DFT results

a shorted capacitor of wurtzite Al0.75Sc0.25N (0001) between Zr(0001) electrodes (8 cation planes thick, ordered alloy with zigzag chains of the rarer cation, hcp Zr strained to fit the film, single domain, planes counted from the interface that the polarization points away from) was studied in r2SCAN+rVV10 (remark: not checked against measurements; an interface reacted), where its out-of-plane polar shift between the cation and anion sublattices at cation layer 1 equals 2.14 Å, its out-of-plane polar shift between the cation and anion sublattices at cation layer 2 equals 0.57 Å, its out-of-plane polar shift between the cation and anion sublattices at cation layer 3 equals 0.57 Å, its out-of-plane polar shift between the cation and anion sublattices at cation layer 4 equals 0.57 Å, its out-of-plane polar shift between the cation and anion sublattices at cation layer 5 equals 0.57 Å and its out-of-plane polar shift between the cation and anion sublattices at cation layer 6 equals 0.57 Å.
Within r2SCAN+rVV10, a shorted capacitor of wurtzite AlN (0001) between O-ended IrO2(101) electrodes (8 cation planes thick, rutile IrO2 strained to fit the film, single domain, planes counted from the interface that the polarization points away from) (remark: not checked against measurements; an electrode reconstructed; an interface reacted) is found to have an out-of-plane polar shift between the cation and anion sublattices at cation layer 1 of 0.99 Å, an out-of-plane polar shift between the cation and anion sublattices at cation layer 2 of 0.58 Å, an out-of-plane polar shift between the cation and anion sublattices at cation layer 3 of 0.58 Å, an out-of-plane polar shift between the cation and anion sublattices at cation layer 4 of 0.58 Å, an out-of-plane polar shift between the cation and anion sublattices at cation layer 5 of 0.58 Å and an out-of-plane polar shift between the cation and anion sublattices at cation layer 6 of 0.58 Å.
Within r2SCAN+rVV10, a wurtzite-structured AlN(0001) thin film with ruthenium (0001) top and bottom electrodes shorted together (8 cation planes thick, hcp Ru strained to fit the film, abrupt single-domain model, planes counted from the interface that the polarization points away from) (remark: not checked against measurements) is found to have an out-of-plane polar shift between the cation and anion sublattices at cation layer 1 of 0.57 Å, an out-of-plane polar shift between the cation and anion sublattices at cation layer 2 of 0.59 Å, an out-of-plane polar shift between the cation and anion sublattices at cation layer 3 of 0.59 Å, an out-of-plane polar shift between the cation and anion sublattices at cation layer 4 of 0.59 Å, an out-of-plane polar shift between the cation and anion sublattices at cation layer 5 of 0.59 Å and an out-of-plane polar shift between the cation and anion sublattices at cation layer 6 of 0.59 Å.
Within r2SCAN+rVV10, (0001)-oriented wurtzite Ga0.67Sc0.33N between short-circuited niobium-terminated NbN(111) electrodes (8 cation layers thick, ordered alloy with zigzag minority-cation chains, rocksalt NbN strained to match the film, abrupt interfaces, single domain, layers numbered from the interface the polarization points away from) (remark: not checked against measurements; the electrode is strained by up to 6.2%) is found to have an out-of-plane polar shift between the cation and anion sublattices at cation layer 1 of 0.58 Å, an out-of-plane polar shift between the cation and anion sublattices at cation layer 2 of 0.58 Å, an out-of-plane polar shift between the cation and anion sublattices at cation layer 3 of 0.58 Å, an out-of-plane polar shift between the cation and anion sublattices at cation layer 4 of 0.57 Å, an out-of-plane polar shift between the cation and anion sublattices at cation layer 5 of 0.57 Å and an out-of-plane polar shift between the cation and anion sublattices at cation layer 6 of 0.59 Å.
Within r2SCAN+rVV10, a shorted capacitor of polar (Pca21) Hf0.5Zr0.5O2 (111) between Rh(111) electrodes (6 cation planes thick, ordered alloy, fcc Rh strained to fit the film, abrupt single-domain model, polarization counted from cubic fluorite, polarized from bottom to top, with one O vacancy in the outermost layer at the top interface, one per 45 Å², neutral cell, planes counted from the interface that the polarization points away from) (remark: not checked against measurements) is found to have an out-of-plane polar shift between the cation and anion sublattices at cation layer 1 of 0.14 Å, an out-of-plane polar shift between the cation and anion sublattices at cation layer 2 of 0.17 Å, an out-of-plane polar shift between the cation and anion sublattices at cation layer 3 of 0.17 Å, an out-of-plane polar shift between the cation and anion sublattices at cation layer 4 of 0.17 Å, an out-of-plane polar shift between the cation and anion sublattices at cation layer 5 of 0.17 Å and an out-of-plane polar shift between the cation and anion sublattices at cation layer 6 of 0.22 Å.
the W/o-Hf0.5Zr0.5O2/W stack in short circuit ((001)-oriented Pca2_1 film, (110)-oriented metal) (8 cation planes thick, ordered alloy, bcc W strained to fit the film, abrupt single-domain model, polarization counted from cubic fluorite, with Ta in place of all the outermost cations and 1/2 O added for each outermost cation at its top interface, polarized away from the top interface, planes counted from the interface that the polarization points away from) was studied in r2SCAN+rVV10 (remark: not checked against measurements), where its out-of-plane polar shift between the cation and anion sublattices at cation layer 1 equals -0.09 Å, its out-of-plane polar shift between the cation and anion sublattices at cation layer 2 equals 0.26 Å, its out-of-plane polar shift between the cation and anion sublattices at cation layer 3 equals 0.28 Å, its out-of-plane polar shift between the cation and anion sublattices at cation layer 4 equals 0.29 Å, its out-of-plane polar shift between the cation and anion sublattices at cation layer 5 equals 0.29 Å and its out-of-plane polar shift between the cation and anion sublattices at cation layer 6 equals 0.30 Å.
Within r2SCAN+rVV10, the Ru/o-Hf0.5Zr0.5O2/Ru stack in short circuit ((111)-oriented Pca2_1 film, (0001)-oriented metal) (6 cation planes thick, ordered alloy, hcp Ru strained to fit the film, abrupt single-domain model, polarization counted from cubic fluorite, with W in place of all the outermost cations and 1 O added for each outermost cation at its top interface, polarized away from the top interface, planes counted from the interface that the polarization points away from) (remark: not checked against measurements; the film became distorted at an interface) is found to have an out-of-plane polar shift between the cation and anion sublattices at cation layer 1 of -0.16 Å, an out-of-plane polar shift between the cation and anion sublattices at cation layer 2 of 0.19 Å, an out-of-plane polar shift between the cation and anion sublattices at cation layer 3 of 0.18 Å, an out-of-plane polar shift between the cation and anion sublattices at cation layer 4 of 0.18 Å, an out-of-plane polar shift between the cation and anion sublattices at cation layer 5 of 0.18 Å and an out-of-plane polar shift between the cation and anion sublattices at cation layer 6 of 0.23 Å.
Within r2SCAN+rVV10, a P4mm BaTiO3(001) slab between two VO2-terminated SrVO3(001) electrodes held at the same potential (17 cation planes thick, ending in BaO, cubic perovskite SrVO3 strained to fit the film, abrupt single-domain model, planes counted from the interface that the polarization points away from) (remark: not checked against measurements) is found to have an out-of-plane polar shift between the cation and anion sublattices at cation layer 1 of 0.11 Å, an out-of-plane polar shift between the cation and anion sublattices at cation layer 2 of 0.11 Å, an out-of-plane polar shift between the cation and anion sublattices at cation layer 3 of 0.09 Å, an out-of-plane polar shift between the cation and anion sublattices at cation layer 4 of 0.11 Å, an out-of-plane polar shift between the cation and anion sublattices at cation layer 5 of 0.09 Å and an out-of-plane polar shift between the cation and anion sublattices at cation layer 6 of 0.11 Å.
an MFM capacitor at 0 V (ferroelectric: tetragonal P4mm PbTiO3 (001), both electrodes: Al (001)) (17 cation planes thick, ending in PbO, fcc Al strained to fit the film, abrupt single-domain model, planes counted from the interface that the polarization points away from) was studied in r2SCAN+rVV10 (remark: not checked against measurements), where its out-of-plane polar shift between the cation and anion sublattices at cation layer 1 equals 0.62 Å, its out-of-plane polar shift between the cation and anion sublattices at cation layer 2 equals 0.32 Å, its out-of-plane polar shift between the cation and anion sublattices at cation layer 3 equals 0.45 Å, its out-of-plane polar shift between the cation and anion sublattices at cation layer 4 equals 0.33 Å, its out-of-plane polar shift between the cation and anion sublattices at cation layer 5 equals 0.45 Å and its out-of-plane polar shift between the cation and anion sublattices at cation layer 6 equals 0.33 Å.
Within r2SCAN+rVV10, a wurtzite-type GaN(0001) layer contacted on both sides by grounded RhAl(110) electrodes (abrupt single-domain model, 8 cation planes across the film, CsCl-type RhAl lattice-matched to the film by strain, polarization pointing toward higher plane numbers) (remark: not checked against measurements; the electrode is strained by up to 7.4%) is found to have an out-of-plane polar shift between the cation and anion sublattices at cation layer 1 of 0.66 Å, an out-of-plane polar shift between the cation and anion sublattices at cation layer 2 of 0.64 Å, an out-of-plane polar shift between the cation and anion sublattices at cation layer 3 of 0.65 Å, an out-of-plane polar shift between the cation and anion sublattices at cation layer 4 of 0.65 Å, an out-of-plane polar shift between the cation and anion sublattices at cation layer 5 of 0.65 Å and an out-of-plane polar shift between the cation and anion sublattices at cation layer 6 of 0.65 Å.
a shorted capacitor of tetragonal (P4mm) BaTiO3 (001) between Ni-ended NiAl(001) electrodes (17 cation planes thick, ending in BaO, CsCl-type NiAl strained to fit the film, abrupt single-domain model, planes counted from the interface that the polarization points away from) was studied in r2SCAN+rVV10 (remark: not checked against measurements), where its out-of-plane polar shift between the cation and anion sublattices at cation layer 1 equals 0.28 Å, its out-of-plane polar shift between the cation and anion sublattices at cation layer 2 equals 0.09 Å, its out-of-plane polar shift between the cation and anion sublattices at cation layer 3 equals 0.14 Å, its out-of-plane polar shift between the cation and anion sublattices at cation layer 4 equals 0.13 Å, its out-of-plane polar shift between the cation and anion sublattices at cation layer 5 equals 0.12 Å and its out-of-plane polar shift between the cation and anion sublattices at cation layer 6 equals 0.13 Å.
Within r2SCAN+rVV10, the Mo(110)/wz-Al0.67Sc0.33N(0001)/Mo(110) heterostructure under short-circuit conditions (8 cation planes thick, ordered alloy with zigzag chains of the rarer cation, bcc Mo strained to fit the film, abrupt single-domain model, with 1 N added for each outermost cation at its top interface, polarized away from the top interface, planes counted from the interface that the polarization points away from) (remark: not checked against measurements; an electrode reconstructed) is found to have an out-of-plane polar shift between the cation and anion sublattices at cation layer 1 of 0.43 Å, an out-of-plane polar shift between the cation and anion sublattices at cation layer 2 of 0.48 Å, an out-of-plane polar shift between the cation and anion sublattices at cation layer 3 of 0.48 Å, an out-of-plane polar shift between the cation and anion sublattices at cation layer 4 of 0.48 Å, an out-of-plane polar shift between the cation and anion sublattices at cation layer 5 of 0.48 Å and an out-of-plane polar shift between the cation and anion sublattices at cation layer 6 of 0.48 Å.
a shorted capacitor of tetragonal (P4mm) KNbO3 (001) between LaO-ended LaNiO3(001) electrodes (17 cation planes thick, ending in NbO2, cubic perovskite LaNiO3 strained to fit the film, abrupt single-domain model, planes counted from the interface that the polarization points away from) was studied in r2SCAN+rVV10 (remark: not checked against measurements), where its out-of-plane polar shift between the cation and anion sublattices at cation layer 1 equals 0.19 Å, its out-of-plane polar shift between the cation and anion sublattices at cation layer 2 equals 0.10 Å, its out-of-plane polar shift between the cation and anion sublattices at cation layer 3 equals 0.14 Å, its out-of-plane polar shift between the cation and anion sublattices at cation layer 4 equals 0.08 Å, its out-of-plane polar shift between the cation and anion sublattices at cation layer 5 equals 0.13 Å and its out-of-plane polar shift between the cation and anion sublattices at cation layer 6 equals 0.07 Å.
Within r2SCAN+rVV10, the MoN(0001)/w-GaN(0001)/MoN(0001) junction in short circuit with Mo termination of both electrodes (8 cation planes thick, NiAs-type MoN strained to fit the film, single domain, planes counted from the interface that the polarization points away from) (remark: not checked against measurements; an interface reacted) is found to have an out-of-plane polar shift between the cation and anion sublattices at cation layer 1 of 0.69 Å, an out-of-plane polar shift between the cation and anion sublattices at cation layer 2 of 0.64 Å, an out-of-plane polar shift between the cation and anion sublattices at cation layer 3 of 0.65 Å, an out-of-plane polar shift between the cation and anion sublattices at cation layer 4 of 0.65 Å, an out-of-plane polar shift between the cation and anion sublattices at cation layer 5 of 0.65 Å and an out-of-plane polar shift between the cation and anion sublattices at cation layer 6 of 0.65 Å.
a shorted capacitor of tetragonal (P4mm) BaTiO3 (001) between Pt(001) electrodes (17 cation planes thick, ending in BaO, fcc Pt strained to fit the film, abrupt single-domain model, planes counted from the interface that the polarization points away from) was studied in r2SCAN+rVV10 (remark: not checked against measurements), where its out-of-plane polar shift between the cation and anion sublattices at cation layer 1 equals 0.35 Å, its out-of-plane polar shift between the cation and anion sublattices at cation layer 2 equals 0.13 Å, its out-of-plane polar shift between the cation and anion sublattices at cation layer 3 equals 0.16 Å, its out-of-plane polar shift between the cation and anion sublattices at cation layer 4 equals 0.16 Å, its out-of-plane polar shift between the cation and anion sublattices at cation layer 5 equals 0.15 Å and its out-of-plane polar shift between the cation and anion sublattices at cation layer 6 equals 0.16 Å.
Within r2SCAN+rVV10, an MFM capacitor at 0 V (ferroelectric: tetragonal P4mm BaTiO3 (001), both electrodes: V (001)) (17 cation planes thick, ending in TiO2, bcc V strained to fit the film, abrupt single-domain model, planes counted from the interface that the polarization points away from) (remark: not checked against measurements; the electrode is strained by up to 5.9%) is found to have an out-of-plane polar shift between the cation and anion sublattices at cation layer 1 of 0.18 Å, an out-of-plane polar shift between the cation and anion sublattices at cation layer 2 of 0.12 Å, an out-of-plane polar shift between the cation and anion sublattices at cation layer 3 of 0.14 Å, an out-of-plane polar shift between the cation and anion sublattices at cation layer 4 of 0.12 Å, an out-of-plane polar shift between the cation and anion sublattices at cation layer 5 of 0.13 Å and an out-of-plane polar shift between the cation and anion sublattices at cation layer 6 of 0.12 Å.
Within r2SCAN+rVV10, a shorted capacitor of wurtzite Al0.67Sc0.33N (0001) between Al(111) electrodes (8 cation planes thick, ordered alloy with zigzag chains of the rarer cation, fcc Al strained to fit the film, abrupt single-domain model, with 1/3 H added for each outermost cation at its top interface, polarized toward the top interface, planes counted from the interface that the polarization points away from) (remark: not checked against measurements; an electrode reconstructed) is found to have an out-of-plane polar shift between the cation and anion sublattices at cation layer 1 of 0.49 Å, an out-of-plane polar shift between the cation and anion sublattices at cation layer 2 of 0.50 Å, an out-of-plane polar shift between the cation and anion sublattices at cation layer 3 of 0.51 Å, an out-of-plane polar shift between the cation and anion sublattices at cation layer 4 of 0.51 Å, an out-of-plane polar shift between the cation and anion sublattices at cation layer 5 of 0.50 Å and an out-of-plane polar shift between the cation and anion sublattices at cation layer 6 of 0.49 Å.
the Mo/o-Hf0.5Zr0.5O2/Mo stack in short circuit ((001)-oriented Pca2_1 film, (110)-oriented metal) (8 cation planes thick, ordered alloy, bcc Mo strained to fit the film, abrupt single-domain model, polarization counted from cubic fluorite, with Ta in place of all the outermost cations and 1/2 O added for each outermost cation at its top interface, polarized away from the top interface, planes counted from the interface that the polarization points away from) was studied in r2SCAN+rVV10 (remark: not checked against measurements), where its out-of-plane polar shift between the cation and anion sublattices at cation layer 1 equals -0.07 Å, its out-of-plane polar shift between the cation and anion sublattices at cation layer 2 equals 0.24 Å, its out-of-plane polar shift between the cation and anion sublattices at cation layer 3 equals 0.25 Å, its out-of-plane polar shift between the cation and anion sublattices at cation layer 4 equals 0.26 Å, its out-of-plane polar shift between the cation and anion sublattices at cation layer 5 equals 0.27 Å and its out-of-plane polar shift between the cation and anion sublattices at cation layer 6 equals 0.27 Å.
Within r2SCAN+rVV10, a shorted capacitor of wurtzite Al0.67Sc0.33N (0001) between Co-ended CoAl(001) electrodes (8 cation planes thick, ordered alloy with zigzag chains of the rarer cation, CsCl-type CoAl strained to fit the film, abrupt single-domain model, planes counted from the interface that the polarization points away from) (remark: not checked against measurements) is found to have an out-of-plane polar shift between the cation and anion sublattices at cation layer 1 of 0.43 Å, an out-of-plane polar shift between the cation and anion sublattices at cation layer 2 of 0.46 Å, an out-of-plane polar shift between the cation and anion sublattices at cation layer 3 of 0.46 Å, an out-of-plane polar shift between the cation and anion sublattices at cation layer 4 of 0.46 Å, an out-of-plane polar shift between the cation and anion sublattices at cation layer 5 of 0.46 Å and an out-of-plane polar shift between the cation and anion sublattices at cation layer 6 of 0.46 Å.
Within r2SCAN+rVV10, (0001)-oriented wurtzite Al0.67Sc0.33N between short-circuited titanium-terminated TiN(111) electrodes (8 cation planes thick, ordered alloy with zigzag chains of the rarer cation, at -1% biaxial strain, rock-salt TiN strained to fit the film, abrupt single-domain model, planes counted from the interface that the polarization points away from) (remark: not checked against measurements; the electrode is strained by up to 6.5%) is found to have an out-of-plane polar shift between the cation and anion sublattices at cation layer 1 of 0.66 Å, an out-of-plane polar shift between the cation and anion sublattices at cation layer 2 of 0.55 Å, an out-of-plane polar shift between the cation and anion sublattices at cation layer 3 of 0.56 Å, an out-of-plane polar shift between the cation and anion sublattices at cation layer 4 of 0.57 Å, an out-of-plane polar shift between the cation and anion sublattices at cation layer 5 of 0.57 Å and an out-of-plane polar shift between the cation and anion sublattices at cation layer 6 of 0.57 Å.
Within r2SCAN+rVV10, an MFM capacitor at 0 V (ferroelectric: tetragonal P4mm PbTiO3 (001), both electrodes: Cu (001)) (17 cation planes thick, ending in PbO, fcc Cu strained to fit the film, abrupt single-domain model, planes counted from the interface that the polarization points away from) (remark: not checked against measurements; the electrode is strained by up to 8.7%) is found to have an out-of-plane polar shift between the cation and anion sublattices at cation layer 1 of 0.41 Å, an out-of-plane polar shift between the cation and anion sublattices at cation layer 2 of 0.23 Å, an out-of-plane polar shift between the cation and anion sublattices at cation layer 3 of 0.39 Å, an out-of-plane polar shift between the cation and anion sublattices at cation layer 4 of 0.28 Å, an out-of-plane polar shift between the cation and anion sublattices at cation layer 5 of 0.37 Å and an out-of-plane polar shift between the cation and anion sublattices at cation layer 6 of 0.28 Å.